Calculated properties

At the hybrid DFT (HSE06) level, Rh on Si's site in 3C-SiC [F-43m] (3C polytype, charge -1, spin 1, about Cs symmetry, nucleus: Rh with 4 C at 2.02 Å, part of the defect and with the most spin) (remark: transition-metal guests' couplings missed their lab check; the ground state is unsure; the orbital term is left out, and may be large) shows an isotropic hyperfine constant a_iso of rhodium-103 of 14.0 MHz and an anisotropic ¹⁰³Rh hyperfine constant b (A∥ = a + 2b) of 2.07 MHz.
According to transition-state theory on r2SCAN+rVV10, the reaction Ga-O + NH3 → Ga-NH2 + H-O of one molecule with one Ga-O bond in InGaZnO₄ in the amorphous state (at one 1.84 Å bond picked as typical, with the attacked Ga bonded to 4 O, and the leaving O to 2 Ga and 1 Zn at angles of 118° and 122° to the bond) (remark: not checked against measurements; a learned potential made the glass; other bonds change too; may be several orders of magnitude too high; the search is unsure in glasses with a metal; rough, as the saddle's unstable mode wasn't resolved; the attacked bond doesn't fully break; no tunnelling or back reaction) has a log10(r/s⁻¹) for the per-bond rate r at 25 °C and an equilibrium gas pressure of 1 bar of -30.9.
At the G0W0@ωB97X-D3(BJ)//ωB97X-D3(BJ) level, gaseous As(NH2)(NHtBu)2 (name: aminobis(tert-butylamino)arsine) (remark: not checked against measurements) shows a vertical ionization energy from occupied level 20 (counted from the HOMO, degenerate levels as one) of 22.3 eV, a vertical ionization energy from occupied level 21 (counted from the HOMO, degenerate levels as one) of 24.0 eV, a vertical ionization energy from occupied level 22 (counted from the HOMO, degenerate levels as one) of 26.3 eV, a vertical ionization energy from occupied level 23 (counted from the HOMO, degenerate levels as one) of 27.1 eV and a vertical ionization energy from occupied level 24 (counted from the HOMO, degenerate levels as one) of 27.6 eV.
At the binary-encounter-Bethe (BEB) theory on G0W0 levels//ωB97X-D3(BJ) level, gaseous HfBr (name: hafnium monobromide) (remark: not checked against measurements) shows a total ionisation cross section σ_ion for 8 eV electrons of 0.502 Å², a total ionisation cross section σ_ion for 10 eV electrons of 1.70 Å², a total ionisation cross section σ_ion for 12 eV electrons of 2.93 Å², a total ionisation cross section σ_ion for 15 eV electrons of 5.10 Å², a total ionisation cross section σ_ion for 20 eV electrons of 7.62 Å² and a total ionisation cross section σ_ion for 30 eV electrons of 10.0 Å².